According to AM05, HfZrN₂ [No. 150] (remark: doubtful: it includes the strain energy of another functional's geometry) has an energy of mixing from ZrN and HfN in the P-62m structure of 2.509 meV/atom.

At the optB88-vdW level, the neutral V_{Hf} defect (site 1 of 3) in Hf₅CuZn₄ [No. 123] (40-atom supercell) shows a density of states within about 0.4 eV of the Fermi level of 0.818 states/eV per atom.

At the SevenNet-l3i5 (machine-learned potential) level, TiV₃ [No. 129] shows an energy of formation of 0.04 eV/atom.

According to r2SCAN meta-GGA, a (010)-oriented surface of SrHOBr [No. 12] (10.6 Å thick film) has an ionization energy of 5.99 eV.

According to vdW-DF-cx, WNi₃ [No. 194] (remark: doubtful: it includes the strain energy of another functional's geometry) has an energy of formation of -0.08 eV/atom.

At the DFT-LDA level, a (010)-oriented surface of MgCdZnTe₃ [No. 44] (6.7 Å thick film) shows an ionization energy of 5.51 eV.

According to rigid-ion Morse (force field), CaZrO₃ [No. 161] has an elastic constant C44 of 111.9 GPa, a Poisson's ratio (Hill average) of 0.295, a longitudinal speed of sound in a polycrystal of 8.202 km/s, a transverse speed of sound in a polycrystal of 4.424 km/s and an elastic Debye temperature of 620.7 K.

According to r2SCAN meta-GGA, the W_{Sc} defect in full-Heusler ScPd₂Sn (1 out of 8) has a substitution energy of 4.10 eV.

At the optB88-vdW level, a nanosheet of Bi2Te3-type In₂Te₃ [No. 166] (N = 3 layers) shows a work function of 5.40 eV.

At the BEEF-vdW level, W₃Ti₅Si₈ [No. 25] shows a density of states within about 0.4 eV of the Fermi level of 0.564 states/eV per atom.

According to BEEF-vdW, RhCo [No. 123] has a volume of 13.0 Å³/atom.

At the DFT (PBEsol) level, a neutral Ga-on-Sb antisite (site 3 of 4) in InGa4AlSb6 [Cm] (36-atom cell, from the pure elements) (remark: doubtful) shows a defect formation energy of 1.09 eV.

According to DFT (PBEsol), a (100)-oriented surface of Cs₃VO₂S₂ [No. 44] (16.3 Å thick film) has an electron affinity of 1.89 eV.

According to DFT (PBEsol), the (100) surface of ZrPd7As2 [I4/mmm] (4.0 Å film) has a work function of 4.66 eV.

According to rMS-RPBEl, a neutral H interstitial in TiTa5Pt2 [P-4m2] (32-atom cell) has a density of states within about 0.4 eV of the Fermi level of 0.814 states/eV per atom.

At the r2SCAN+rVV10 level, the Au_{Cu} defect in CaNi₃CuB [No. 191] (1 out of 6) shows a substitution energy of -0.57 eV.

At the GAM level, the Hf_{La} defect (site 1 of 2) in La₃TiPd₁₂ [No. 123] (1 out of 6) shows a density of states within about 0.4 eV of the Fermi level of 0.273 states/eV per atom.

At the r2SCAN+D3(BJ) level, a (001)-oriented surface of Nb₆Mo₅Pt [No. 71] (20.3 Å thick film) shows a surface energy of 3.52 J/m2.

At the r2SCAN+SOC level, the (11-20) surface of LaPd2Ga [R-3m] (13.1 Å film) shows a density of states within about 0.2 eV of the Fermi level of 0.572 states/eV per atom.

At the HLE17 level, the Te_{Cl} defect (6-fold site) in Cs₂InCl₅ [No. 123] (1 out of 20) shows a net spin moment of the cell of 1.011 μB and a largest spin moment on one atom of 0.502 μB.

According to r2SCAN meta-GGA, Co₄NiCu₂ [No. 166] has a density of states within about 0.2 eV of the Fermi level of 0.655 states/eV per atom, a spin polarisation near the Fermi level of -55.75 % and a largest spin moment on one atom of 1.848 μB.

According to DFT (PBEsol), a (101̄1)-oriented surface of CoPt₂Cu₂ [No. 166] (9.2 Å thick film) has a calculated band gap of 0.00 eV.

According to PBEsol+D3(BJ), a (100)-oriented surface of Al₂PAs [No. 31] (3.9 Å thick film) has an ionization energy of 5.70 eV.

According to HISS, the neutral V_{Ta} defect in Hf₂TiTaN [No. 123] (40-atom supercell) has a density of states within about 0.4 eV of the Fermi level of 0.431 states/eV per atom.

According to HSEsol, a (0001)-oriented surface of Ni₃Au₂In₂ [No. 166] (13.3 Å thick film) (remark: doubtful) has a work function of 4.44 eV.

At the r2SCAN meta-GGA level, a nanosheet of SnGeSb₄Te₈ [No. 12] (N = 2 layers) shows an electron affinity of 4.21 eV.

According to r2SCAN+D3(BJ), the neutral V_{In} defect (site 2 of 2) in In₂GaSb₃ [No. 4] (24-atom supercell, referenced to the pure elements) (remark: doubtful: it includes the strain energy of another functional's geometry) has a defect formation energy of 2.78 eV.

According to MS-B86bl, the C_{P} defect (site 2 of 2) in InGa₂PAs₂ [No. 156] (1 out of 8) (remark: doubtful: it includes the strain energy of another functional's geometry) has a substitution energy of 3.14 eV.

At the AM05 level, the neutral Sc_{Mg} defect in MgScPd₆ [No. 123] (32-atom supercell, referenced to the pure elements) (remark: doubtful: it includes the strain energy of another functional's geometry) shows a defect formation energy of -1.66 eV.

According to r2SCAN meta-GGA, the Ni_{Rh} defect in MoIr₂Rh [No. 63] (1 out of 8) has a lattice constant a of 5.487 Å, a lattice constant b of 9.463 Å, a lattice constant c of 4.367 Å, a mean distance from the doped site to its 12 nearest neighbours of 2.698 Å and a change in volume per atom of -0.555 %.

At the MS-PBEl level, a neutral Cd vacancy (next to 3 S and 1 Te) in Cd4HgS3Te2 [Cm] (30-atom cell, from the pure elements) (remark: doubtful: it includes the strain energy of another functional's geometry) shows a defect formation energy of 2.93 eV.

At the r2SCAN meta-GGA level, PtAl4Ge [P4/mmm] shows a density of states within about 0.2 eV of the Fermi level of 0.202 states/eV per atom.